Computed values

| Compound | Symmetry | System | Theory | Remark | Result |
|---|---|---|---|---|---|
| the gas-phase dissociative ionization e⁻ + RuOCl → RuO + Cl⁺ + 2 e⁻ | - | - | CCSD(T)//ωB97X-D3(BJ) | not checked against measurements; some of this molecule's thresholds have a large triples correction; a ground state's spin is unsure | thermochemical threshold energy at 0 K 16.52 eV |
| cubic W | Im-3m, No. 229 | free-standing (110) slab, 0.67 nm thick,, 3 atomic layers, 300 K, current along [1-1-1] | RPBE on rescaled r2SCAN geometries | not checked against measurements | ballistic conductance per width (Fermi level shifted by -0.2 eV) 13.4 G₀/nm; ballistic conductance per width (Fermi level shifted by -0.1 eV) 12.9 G₀/nm; ballistic conductance per width (Fermi level shifted by +0.1 eV) 11.8 G₀/nm; ballistic conductance per width (Fermi level shifted by +0.2 eV) 12.0 G₀/nm |
| Ge(001)-(2×1):H | - | reaction H* + H* → H2(g) (recombinative desorption; both atoms leave one Ge atom) with both atoms from the first of two neighbouring top atoms that aren't dimerised (GeH-H and GeH-H), 2.56 nm² cell | r2SCAN+rVV10 | - | zero-point correction to the activation barrier -0.11 eV; zero-point correction to the reaction energy (to the separated products) -0.13 eV |
| a single Ru adatom on Cu(100) with Cr in a quarter of its top layer | - | - | r2SCAN+rVV10 | not checked against measurements; functionals disagree on its spin; the added element's arrangement is assumed | hopping diffusion barrier in the easiest direction 0.674 eV; barrier for exchange with a surface atom 0.723 eV |
| gaseous In(PH3) | - | name: (phosphine)indium | binary-encounter-Bethe (BEB) theory on Hartree-Fock orbitals with an ωB97M-V threshold | not checked against measurements | total electron-impact ionization cross section at 50 eV 10.5 Å²; total electron-impact ionization cross section at 70 eV 10.3 Å²; total electron-impact ionization cross section at 100 eV 9.47 Å²; total electron-impact ionization cross section at 200 eV 7.13 Å²; total electron-impact ionization cross section at 500 eV 4.13 Å²; total electron-impact ionization cross section at 1000 eV 2.51 Å² |
| CHC(ads) on IrAl(110) with Al/Ir termination | - | - | rev-vdW-DF2 | - | shortest bond from adsorbate C to surface Ir 1.90 Å; shortest bond from adsorbate C to surface Al 2.21 Å; C-C bond length within the adsorbate 1.35 Å; C-H bond length within the adsorbate 1.10 Å |
| zinc blende Al0.67Sc0.33N with Mg on 8.33% of the cation sites and Hf on 8.33% of the cation sites | - | stress-free, one quasi-random Al24Sc16Hf4Mg4N48 cell | r2SCAN+rVV10 | - | volume per cation site 24.44 Å³ |
| diamond cubic Si | Fd-3m | N on Si's site next to Sn on Si's site, in its lowest form at each charge | r2SCAN | - | relaxation volume (charge +1, Fermi level at the valence band top) -12.9 Å³; relaxation volume (charge +1, Fermi level at the conduction band bottom) -15.7 Å³; slope of the formation energy with tensile biaxial strain in the (001) plane (charge +1, Fermi level at the valence band top) 99 meV/%; slope of the formation energy with tensile strain under uniaxial stress along [110] (charge +1, Fermi level at the valence band top, minimum over orientations) 37 meV/%; slope of the formation energy with tensile strain under uniaxial stress along [110] (charge +1, Fermi level at the valence band top, maximum over orientations) 55 meV/% |
| SiCl(a) → Cl(a) + Si(a) on the CoSi₂(111) surface terminated by Si | - | - | rev-vdW-DF2 | this method missed its lab check | activation barrier from the adsorbed reactant 0.64 eV |
| wurtzite GaN with B on 4.17% of the cation sites | - | (0001) film at 0% biaxial strain, one quasi-random Ga46B2N48 cell, uniform polarization reversal through the layered hexagonal structure | LDA | the same calculation in r2SCAN+rVV10 missed its lab check; real films switch at far lower fields | intrinsic coercive field from the path's steepest slope (forward) 44.0 MV/cm; intrinsic coercive field from the path's steepest slope (backward) 44.0 MV/cm |
| aqueous equilibrium [Zr(H2O)8]⁴⁺ + Cl⁻ ⇌ [ZrCl(H2O)7]³⁺ + H2O | - | - | DLPNO-CCSD(T)/CBS//B3LYP-D4 plus ωB97M-V/SMD solvation with no outer waters | the same calculation in ωB97M-V/SMD missed its lab check; the method's mean absolute error on like measurements is 9.5 log units | log10 of the binding constant at 25 °C 10.7 |
| m-HfO₂ | - | oxygen-site phosphorus (PO), threefold O site, charge +5, P relaxed off the site, like an interstitial beside a vacancy, no free-carrier scattering, 1e20 defects/cm³, averaged over directions | r2SCAN + T-matrix and Boltzmann transport | this method missed its lab check on dopants that give free carriers; the defect's scattering is probably a little low; the host's anharmonic force constants fit less well than usual | lattice thermal conductivity at 300 K (free paths limited by boundaries to 20 nm) 4.02 W/(m K); lattice thermal conductivity at 300 K (free paths limited by boundaries to 100 nm) 5.67 W/(m K); lattice thermal conductivity at 300 K (free paths limited by boundaries to 1000 nm) 7.69 W/(m K) |
| a-Al₂O₃ slab with 7.2 surface OH per nm² | - | bis(cyclopentadienyl)dimethylhafnium adsorbed, 1.11 nm² cell | rev-vdW-DF2//r2SCAN+rVV10 | not checked against measurements; includes a surface proton's move; one patch of a glass that a learned potential made; the slab has a lower form | molecular adsorption energy (negative if bound) -0.82 eV |
| monoclinic O₂Zr | P2₁/c, No. 14 | vacancy–nitrogen defect pair (VO–NO), charge 0, spin 1/2, on the O site with 4 Zr at a mean 2.21 Å and the O site with 3 Zr at a mean 2.09 Å, about C1 symmetry, nucleus: Zr with 5 O at 2.06 to 2.29 Å and 1 N at 2.09 Å, 3.48 Å from the atom with the most spin | r2SCAN on HSE06 geometries | hardly checked against measurements for such a metal; the orbital term is left out, and may be large; the isotropic part lacks core polarization; in a test radical the isotropic part was over 25% off the all-electron value | axial ⁹¹Zr hyperfine coupling b (A∥ = a + 2b) -8.63 MHz |
| low-density non-crystalline InGaZnO₄ (mass density 5.53 g/cm³) | - | In atom (bonded to 5 O; 2.63 Å from the defect) at interstitial H (charge +1; as a hydroxyl; nearest metals Zn at 2.5 Å, In at 2.6 Å, In at 2.6 Å, In at 2.7 Å and Ga at 2.9 Å) | r2SCAN | not checked against measurements; a learned potential made the glass; without the cell's charged background, about 0.2 eV higher per unit of positive charge; with the core hole its sign may differ | initial-state In 1s binding-energy shift (relative to its element's mean in the defect-free film) 0.17 eV; initial-state In 1s binding-energy shift (relative to the same atom without the defect) 0.13 eV |
| bare Ru(0001) | - | octylphosphonic acid adsorbed, 1.57 nm² cell | transition-state theory on r2SCAN+rVV10 | crowded by its periodic images | Arrhenius activation energy of molecular desorption (250 °C) 2.36 eV; log10 of the prefactor of molecular desorption in s⁻¹ (250 °C) 20.3; log10 of the rate constant of molecular desorption in s⁻¹ (150 °C) -7.8; log10 of the rate constant of molecular desorption in s⁻¹ (250 °C) -2.4; log10 of the rate constant of molecular desorption in s⁻¹ (350 °C) 1.2; log10 of the rate constant of molecular desorption in s⁻¹ (450 °C) 3.8 |